{"compound": "gas-phase dissociative electron attachment e⁻ + PdCp(allyl) → Pd(allyl)⁻ (rearranged) + Cp", "method": "r2SCAN-D4//ωB97X-D3(BJ)", "remark": "not checked against measurements", "0 K thermochemical threshold energy [eV]": 2.26}
{"compound": "the gas-phase dissociative ionization e⁻ + Ni(CO)3(NH3) → Ni(CO)2(NH3) + CO⁺ + 2 e⁻", "method": "r2SCAN-D4//ωB97X-D3(BJ)", "remark": "not checked against measurements", "0 K thermochemical threshold energy [eV]": 15.23}
{"compound": "gas-phase dissociative ionization e⁻ + As(NMe2)2 → As(NMe2)⁺ + NMe2 + 2 e⁻", "method": "r2SCAN-D4//ωB97X-D3(BJ)", "remark": "not checked against measurements", "0 K thermochemical threshold energy [eV]": 9.03}
{"compound": "dissociative electron ionisation of an isolated IrCl₂(OH) molecule into IrCl(OH)⁺, atomic chlorine and 2 outgoing electrons", "method": "B2GP-PLYP-D3(BJ)//ωB97X-D3(BJ)", "remark": "not checked against measurements; includes a large, rough spin-orbit shift; a ground state's spin is unsure", "0 K thermochemical threshold energy [eV]": 12.16}
{"compound": "electron-attachment-induced fragmentation of vapor-phase IrCl₂Br into IrClBr⁻ and neutral Cl", "method": "B2GP-PLYP-D3(BJ)//ωB97X-D3(BJ)", "remark": "not checked against measurements", "0 K thermochemical threshold energy [eV]": -0.52}
{"compound": "the gas-phase dissociative electron attachment e⁻ + Si(NMe2)(OMe)3 → Si(NMe2)(OMe)2 + OCH3⁻", "method": "PBE0-D3(BJ)//ωB97X-D3(BJ)", "remark": "not checked against measurements", "0 K thermochemical threshold energy [eV]": 3.57}
{"compound": "the gas-phase ion-pair formation e⁻ + AlCl2(NC4H8) → AlCl(NC4H8)⁺ + Cl⁻ + e⁻", "system": "ligand: pyrrolidino", "method": "ωB97M-V//ωB97X-D3(BJ)", "remark": "not checked against measurements", "0 K thermochemical threshold energy [eV]": 8.45}
{"compound": "the gas-phase ion-pair formation e⁻ + Ir(O2CH)3 → Ir(O2CH)2⁺ + O2CH⁻ + e⁻", "method": "r2SCAN-D4//ωB97X-D3(BJ)", "remark": "not checked against measurements", "0 K thermochemical threshold energy [eV]": 8.57}
{"compound": "gas-phase dissociative electron attachment e⁻ + CrO2H(OiPr) → CrO2H⁻ + OiPr", "method": "r2SCAN-D4//ωB97X-D3(BJ)", "remark": "not checked against measurements; the double hybrid and the other functionals disagree", "0 K thermochemical threshold energy [eV]": 1.14}
{"compound": "electron-attachment-induced cleavage of vapor-phase SnOI₂ into neutral SnOI and the atomic iodine anion", "method": "ωB97M-V//ωB97X-D3(BJ)", "remark": "not checked against measurements", "0 K thermochemical threshold energy [eV]": -1.29}
{"compound": "the gas-phase dissociative ionization e⁻ + WCl5(NCO) → WCl5⁺ + NCO + 2 e⁻", "method": "PBE0-D3(BJ)//ωB97X-D3(BJ)", "remark": "not checked against measurements", "0 K thermochemical threshold energy [eV]": 11.25}
{"compound": "gas-phase dissociative electron attachment e⁻ + Rh(acac)(C2H4) → Rh(C2H4)⁻ + acac", "system": "acac: acetylacetonato", "method": "ωB97M-V//ωB97X-D3(BJ)", "remark": "not checked against measurements; spin-contaminated", "0 K thermochemical threshold energy [eV]": 3.07}
{"compound": "gas-phase dissociative ionization e⁻ + Si(NMe2)2(NEtMe) → Si(NMe2)(NEtMe)⁺ + NMe2 + 2 e⁻", "method": "PBE0-D3(BJ)//ωB97X-D3(BJ)", "remark": "not checked against measurements", "0 K thermochemical threshold energy [eV]": 9.24}
{"compound": "electron-attachment-induced cleavage of vapor-phase BCl(NH₂) into neutral B(NH₂) and the atomic chlorine anion", "method": "PBE0-D3(BJ)//ωB97X-D3(BJ)", "remark": "not checked against measurements", "0 K thermochemical threshold energy [eV]": 0.50}
{"compound": "gas-phase dissociative ionization e⁻ + GeH3Et → GeH2Et + H⁺ + 2 e⁻", "method": "ωB97M-V//ωB97X-D3(BJ)", "remark": "not checked against measurements", "0 K thermochemical threshold energy [eV]": 17.02}
{"compound": "gas-phase dissociative electron attachment e⁻ + CuMe → Cu + CH3⁻", "method": "r2SCAN-D4//ωB97X-D3(BJ)", "remark": "not checked against measurements", "0 K thermochemical threshold energy [eV]": 2.55}
{"compound": "the gas-phase dissociative ionization e⁻ + ScS → Sc⁺ + S + 2 e⁻", "method": "r2SCAN-D4//ωB97X-D3(BJ)", "remark": "not checked against measurements; an electronic state is unsure", "0 K thermochemical threshold energy [eV]": 11.46}
{"compound": "gas-phase dissociative electron attachment e⁻ + HfCl4(NHMe2) → HfCl3(NHMe2)⁻ + Cl", "method": "B2GP-PLYP-D3(BJ)//ωB97X-D3(BJ)", "remark": "not checked against measurements", "0 K thermochemical threshold energy [eV]": 4.40}
{"compound": "electron-attachment-induced cleavage of vapor-phase SiFCl₂I into neutral SiFClI and the atomic chlorine anion", "method": "ωB97M-V//ωB97X-D3(BJ)", "remark": "not checked against measurements", "0 K thermochemical threshold energy [eV]": 1.14}
{"compound": "dissociative electron attachment to gas-phase In(SH)₃ producing In(SH)₂⁻ and SH", "method": "B2GP-PLYP-D3(BJ)//ωB97X-D3(BJ)", "remark": "not checked against measurements", "0 K thermochemical threshold energy [eV]": 0.38}
{"compound": "gas-phase dissociative ionization e⁻ + RhCp(CO)(PF3) → RhCp(CO) + PF3⁺ + 2 e⁻", "method": "PBE0-D3(BJ)//ωB97X-D3(BJ)", "remark": "not checked against measurements; a ground state's spin is unsure", "0 K thermochemical threshold energy [eV]": 13.63}
{"compound": "dissociative electron ionisation of an isolated CH₂Br₂ molecule giving neutral CHBr₂, H⁺ and 2 outgoing electrons", "method": "ωB97M-V//ωB97X-D3(BJ)", "0 K thermochemical threshold energy [eV]": 17.58}
{"compound": "the gas-phase dissociative ionization e⁻ + TaFCl2 → TaFCl⁺ + Cl + 2 e⁻", "method": "r2SCAN-D4//ωB97X-D3(BJ)", "remark": "not checked against measurements; a ground state's spin is unsure", "0 K thermochemical threshold energy [eV]": 12.80}
{"compound": "gas-phase dissociative electron attachment e⁻ + BCl2(OMe) → BCl(OMe)⁻ + Cl", "method": "PBE0-D3(BJ)//ωB97X-D3(BJ)", "remark": "not checked against measurements", "0 K thermochemical threshold energy [eV]": 4.32}
{"compound": "gas-phase dissociative ionization e⁻ + AlMe2(nPr) → AlMe2 + nPr⁺ (rearranged) + 2 e⁻", "method": "PBE0-D3(BJ)//ωB97X-D3(BJ)", "remark": "not checked against measurements", "0 K thermochemical threshold energy [eV]": 10.35}
{"compound": "the gas-phase ion-pair formation e⁻ + B(GeH3)Cl2 → B(GeH3)Cl⁺ + Cl⁻ + e⁻", "method": "CCSD(T)//ωB97X-D3(BJ)", "remark": "not checked against measurements", "0 K thermochemical threshold energy [eV]": 8.32}
{"compound": "gas-phase ion-pair formation e⁻ + SiMe2 → SiMe⁺ + CH3⁻ + e⁻", "method": "ωB97M-V//ωB97X-D3(BJ)", "remark": "not checked against measurements", "0 K thermochemical threshold energy [eV]": 9.96}
{"compound": "gas-phase dissociative electron attachment e⁻ + ZnEt(OH) → ZnEt + OH⁻", "method": "ωB97M-V//ωB97X-D3(BJ)", "remark": "not checked against measurements", "0 K thermochemical threshold energy [eV]": 2.61}
{"compound": "dissociative electron attachment to gas-phase MoF₄(NH₂) producing MoF₄⁻ and NH₂", "method": "ωB97M-V//ωB97X-D3(BJ)", "remark": "not checked against measurements", "0 K thermochemical threshold energy [eV]": 0.48}
{"compound": "the gas-phase dissociative ionization e⁻ + SnHEt3 → SnEt3⁺ + H + 2 e⁻", "method": "r2SCAN-D4//ωB97X-D3(BJ)", "remark": "not checked against measurements", "0 K thermochemical threshold energy [eV]": 9.25}
{"compound": "gas-phase electron-impact dissociative ionization Ir(CO)(PF₃) + e⁻ → PF₃⁺ + Ir(CO) + 2e⁻", "method": "PBE0-D3(BJ)//ωB97X-D3(BJ)", "remark": "not checked against measurements", "0 K thermochemical threshold energy [eV]": 13.10}
{"compound": "gas-phase ion-pair formation e⁻ + RuCpEt → RuCp⁺ + C2H5⁻ + e⁻", "method": "B2GP-PLYP-D3(BJ)//ωB97X-D3(BJ)", "remark": "not checked against measurements", "0 K thermochemical threshold energy [eV]": 9.14}